Calculated properties

Within DFT-r2SCAN, oxygen-vacancy–fluorine complex near the interface of an amorphous HfO2 film on amorphous InGaZn4O7 (at a depth of 0.1 Å in amorphous InGaZn4O7 from interface 2) (remark: one site in one model; a lower structure may be missing; not checked against measurements) is found to have a ΔE_pass relative to F2 molecules, E_F at mid-gap of a-InGaZn4O7 (negative = exothermic) of -3.62 eV and a passivation reaction energy with HF as source and 1/2 H2 as by-product, E_F at mid-gap of amorphous InGaZn4O7 (negative if exothermic) of -0.80 eV.
Within DFT-r2SCAN, an O vacancy decorated with 2 F near the interface of amorphous SiO2 on amorphous InGaZnO4 (model no. 2) (at a depth of 1.3 Å in amorphous InGaZnO4 from interface 2) (remark: one site in one model; a lower structure may be missing; not checked against measurements) is found to have a ΔE_pass relative to F2 molecules, E_F at mid-gap of a-InGaZnO4 (negative = exothermic) of -6.31 eV and a passivation energy from 2 HF with H2 as by-product, negative when exothermic, Fermi level mid-gap in amorphous InGaZnO4 of -0.68 eV.
Within DFT-r2SCAN, Sn_Ga with added F near the a-Al2O3/a-InGaZnO4 interface (at a depth of 0.6 Å in amorphous InGaZnO4 from interface 1) (remark: one site in one model; not checked against measurements) is found to have a ΔE_pass relative to F2 molecules, E_F at mid-gap of a-InGaZnO4 (negative = exothermic) of -1.15 eV and a passivation reaction energy with HF as source and 1/2 H2 as by-product, E_F at mid-gap of amorphous InGaZnO4 (negative if exothermic) of 1.66 eV.
Within HISS, a Si dangling bond (backed by three Si, a centre of the Pb family) with added F near the interface of SiO2/Si(001) interface (model 3) (in the silicon, 0.9 Å away from interface 1) (remark: one site in one model; the site was built around H, so may be tight; a lower structure may be missing; not checked against measurements) is found to have a passivation energy relative to F2 molecules (negative if exothermic) with the Fermi level at Si midgap of -5.07 eV and a passivation reaction energy ΔE_r (products minus reactants, HF source, 1/2 H2 by-product, E_F at mid-gap of Si) of -2.03 eV.